DFT results

SiCl₃CH₃* dissociation into CH₃* and SiCl₃* on Ru(0001) by r2SCAN+rVV10//rev-vdW-DF2 (remark: not checked against measurements) => reaction energy at infinite separation of the adsorbed species -1.58 eV
the reaction MoCp(CO)(NO)* → Mo(CO)(NO)* + (Cp)* on Mo(321) by rev-vdW-DF2 (remark: this method puts whole depositions too far uphill) => reaction energy at infinite separation of the adsorbed species -0.57 eV
amorphous SiO2 with 4.1 OH per nm², reaction [CHO2]* + Ru(EtCp)2 → EtCp* + [CHO2]Ru(EtCp) (Ru(EtCp)2 = bis(ethylcyclopentadienyl)ruthenium) at a full inhibitor layer of HCOOH (bound by HCOOH + OH* → CHO2* + H2O; 4.1 per nm²), less one molecule per cell,, 1.45 nm² cell by optB88-vdW//r2SCAN+rVV10 (remark: not checked against measurements; one patch of a glass that a learned potential made; the slab has a lower form) => reaction energy from the separated reactants to the adsorbed products 0.97 eV